Compound  System  Functional  Remark  Computed largest energy gap near the Fermi level [eV]
wurtz-stannite HgCu2SiSe4  Ti at the Hg position, substituted fraction x = 1/4  HSE06 hybrid DFT  doubtful  0.862